InHf4Sn2N3 in R-3m by r2SCAN -> formation energy -1.2 eV per atom
rhombohedral Sc$_{3}$GaO$_{6}$ in R$\bar{3}$, no. 148 by r2SCAN -> formation energy -3.4 eV per atom
monoclinic Sr$_{4}$Sn$_{2}$RuO$_{10}$ in P2$_{1}$/c, no. 14 by r2SCAN (remark: the magnetic order is undecided) -> largest atomic moment 1.14 μB, magnetisation 0.10 T, size of the spin polarisation at Fermi level 100 %, lead of parallel spins over the best other order 0.0 meV per magnetic atom
Ba5Pt2Ga2O5 in P4/nmm, (001) surface by r2SCAN -> work function 1.2 eV
hexagonal ordered W$_{1.5}$Mo$_{0.5}$N$_{3}$ in P6$_{3}$/mcm, no. 193 by PBEsol -> bulk modulus 274 GPa
rhombohedral Pd$_{3}$Al$_{4}$Ge in R3m, no. 160 by r2SCAN -> volume 16 Å³ per atom
rhombohedral silver indium disulfide in R$\bar{3}$m, no. 166 by r2SCAN -> net magnetic moment 0.0 μB per atom
(130) orthorhombic dititanium trioxide surface in Immm, no. 71 by r2SCAN -> work function 2.7 eV [experiment: Ti2O3 (R-3c): work function = 3.9 eV (single crystal, (10-12) face, UHV cleaved)]
Ga3PSe3 in Cmc21 by r²SCAN+rVV10 -> formation energy -0.6 eV per atom
orthorhombic LiAl$_{7}$O$_{2}$N$_{6}$ in Pmc2$_{1}$, no. 26 by r2SCAN -> density 3.14 g/cm³, energy above competing phases 10 meV/atom, cohesive energy 5.78 eV/atom
trigonal HfGe$_{2}$O$_{6}$ in P$\bar{3}$1m, no. 162 by HSE06 -> theoretical least direct gap 6.02 eV
cubic Na$_{6}$Mg$_{7}$Pt$_{16}$ in Fm$\bar{3}$m, no. 225 by r2SCAN -> volume 18 Å³ per atom
monoclinic FeB$_{3}$ in P2$_{1}$/m, no. 11 by r2SCAN -> volume 7 Å³ per atom
Zr2AlGe2Sb in Cmcm by r2SCAN -> density 6.65 g/cm³, energy above competing phases 73 meV/atom, cohesive energy 4.81 eV/atom, states at Fermi level 0.46 per eV per atom
monoclinic KCuAu$_{6}$ in C2/m, no. 12 by r2SCAN -> volume 20 Å³ per atom
hexagonal Sc$_{2}$ON in P6$_{3}$/mmc, no. 194 by r2SCAN -> shear modulus 119 GPa, Young's modulus 297 GPa